Within HSE, the (0001) surface of CaHfO3 (space group R-3) (10.1 Å film) is found to have a CBM depth below vacuum of 0.59 eV.
The (11-20) face of SrAuP (space group P-6m2) (4.3 Å film) was studied in r²SCAN, where its CBM depth below vacuum equals 2.65 eV.
Mg2Cd4SeS4Te (space group Cm) was studied in PET-OMAD-S (machine-learned potential), where its G_Hill equals 15.03 GPa, its VRH-averaged elastic modulus E equals 41.16 GPa, its largest normal-mode wavenumber at the simulation cell's Brillouin-zone center equals 350.7 1/cm, its E_mix (ref. Mg2Cd4Se5Te and Mg2Cd4S5Te, both Cm) equals 0.893 meV/atom, its polycrystalline Poisson's ratio ν (Hill average) equals 0.369 and its polycrystalline longitudinal elastic wave velocity vl equals 4.044 km/s.
Within GGA-PBEsol, the (010) face of TiPdSi (space group Pnma) (3.7 Å film) is found to have a work function φ of 4.51 eV.
The (001) surface of LaNiAu2 (space group Cmcm) (3.7 Å film) was studied in GGA-PBEsol, where its N(E) within ~0.2 eV of EF equals 0.696 states/eV per atom.
Within GGA-PBEsol, a neutral helium interstitial in RbGeVCl6 (space group P312) (27-atom cell, from the pure elements) is found to have a formation energy E_f of 0.05 eV.
Within r2SCAN+rVV10, Sn substituting for In in InGaAl2O6 (space group R-3) (1 in 4) is found to have a substitution energy of 2.24 eV.
Within GGA-PBEsol, a neutral carbon vacancy (site 5 of 5) in Zr3TiMoC5 (space group Cm) (30-atom cell, from the pure elements) is found to have a formation energy E_f of -0.63 eV.
Within mBJ, AlGaGe2S6 (space group P312) is found to have a lowest photon energy hν with α ≥ 10 μm⁻¹ of 2.970 eV, a power reflection coefficient at 589 nm of 21.01 %, a RI at 589 nm of 2.692, an optical constant k at λ = 589 nm of 0.000, a RI at 193 nm of 2.585 and an optical constant k at λ = 193 nm of 1.428.
Au3Sn2Sb2 (space group C2/m) was studied in LDA, where its N(E) within ~0.4 eV of EF equals 0.428 states/eV per atom.
Within SevenNet-0+D3(BJ) (machine-learned potential), oxygen-site fluorine in Ba2LaRuO6 (space group R-3) (1 in 18) (remark: not the ground state) is found to have a substitution energy of -1.31 eV.
Within rSCAN, Ca3FeO4 (space group Pm-3m) is found to have a highest spin moment of any atom of 3.663 μ_B.
Within BLYP, Ca4Zn2Al (space group R-3m) is found to have a N(E) within ~0.4 eV of EF of 0.685 states/eV per atom.
Within r²SCAN, carbon-site silicon (site 1 of 2) in NaLaC2O6 (space group Pmc21) (1 in 8) is found to have a lattice parameter along the a axis of 5.267 Å, a b lattice parameter of 6.482 Å, a unit-cell edge length c of 7.142 Å, an average distance from the dopant site to its 3 nearest neighbors of 1.600 Å and a ΔV_atom/V_atom of 1.878 %.
Pb12S10TeSe (space group C2/m) was studied in HSE, where its E_mix (ref. Pb6S5Te and Pb6S5Se, both C2/m) equals 0.587 meV/atom.
Germanium-site antimony (site 4 of 9) in ordered Ge0.9Si0.1 (space group Cm) (1 in 45) was studied in LDA, where its calculated electronic gap between occupied and empty levels equals 0.000 eV.
Cu3AgHg2Sn2Te8 (space group C2) was studied in HSE, where its calculated band-gap energy equals 0.36 eV.
La4NiGa3 (space group Pmm2) was studied in vdW-DF2, where its N(E) within ~0.4 eV of EF equals 1.047 states/eV per atom.
Within PET-OMAD-S (machine-learned potential), Pd3Cu3Au2 (space group Cmmm) is found to have a B0 of 169 GPa.
The (101) face of PdFeOTe (space group P4/nmm) (10.5 Å film) was studied in GGA-PBEsol (remark: doubtful: the cells may differ in a second way, such as a distortion that only some of them made, so their differences needn't come from the stated change), where its work function φ equals 4.68 eV.
Within r2SCAN+SOC, a neutral calcium vacancy in ordered Ba0.5Ca0.5N2 (space group C2) (24-atom cell, from the pure elements) (remark: doubtful: it includes the strain energy of another functional's geometry) is found to have a formation energy E_f of 3.02 eV.
Within HSE, O substituting for F in Sr2CN2F2 (space group P-3m1) (1 in 8) is found to have a M_tot per cell of 1 μ_B.
Within r2SCAN+D3(BJ), a 2D form of ZrSn2Se6 (space group R-3) (1 layer) is found to have an enthalpy of formation of -0.67 eV per atom.
Within GGA-PBEsol, palladium-site tungsten in delta-Pd2Al3 (1 in 18) is found to have a substitution energy of 3.64 eV.
NbCrTe5 (space group P21/m) was studied in PBEsol+DMFT, where its calculated band-gap energy equals 0.00 eV.
The (11-20) face of MgYPt2Si2 (space group P-3m1) (6.3 Å film) was studied in r2SCAN+SOC, where its surface formation energy equals 1.57 J/m².
The (110) face of ScPdNiGa (space group F-43m) (10.9 Å film) was studied in r²SCAN, where its surface formation energy equals 1.36 J/m².
A neutral C vacancy in a sheet of CoC4N2H4Cl2 (26-atom cell, from the pure elements) was studied in SevenNet-0 (machine-learned potential), where its formation energy E_f equals 1.91 eV.
Within r2SCAN+D3(BJ), CaRhAsF (space group P4/nmm) is found to have a N(E) within ~0.2 eV of EF of 0.448 states/eV per atom.
Within WC, a neutral N vacancy (site 2 of 6) in Sc3In2AlN6 (space group Pm) (48-atom cell, from the pure elements) (remark: doubtful: it includes the strain energy of another functional's geometry) is found to have a formation energy E_f of 3.42 eV.
Within HSE, a slab model of the (110) surface of YAuCuIn (about 10 Å thick, with Cd for the outermost Au) is found to have a calculated band-gap energy of 0.00 eV.
Within r2SCAN-L, BaOsCoO6 (space group P312) is found to have a highest spin moment of any atom of 0.651 μ_B.